Calculated properties

We ran derived from G0W0@HSE06 on hexagonal BaH2 (start: HSE06) and found that its one-shot GW bandgap correction ΔEg on top of HSE06 is 1.11 eV. We ran derived from G0W0@HSE06 on BaNH (I4mm) and found that its one-shot GW bandgap correction ΔEg on top of HSE06 is 0.78 eV.